## orthorhombic FePt2Ni in Pmmm, (110) slab, 6.5 Å film
PBEsol results
total magnetic moment per atom: 1.13 Bohr magnetons per atom

## Ni3Fe in I4/mmm
PW91 results
total magnetic moment per atom: 1.15 Bohr magnetons per atom
experiment: Fe0.25Ni0.75 (Pm-3m): saturation moment per atom = 1.22 μB (single crystal, 300 K, atomically ordered, volume magnetization)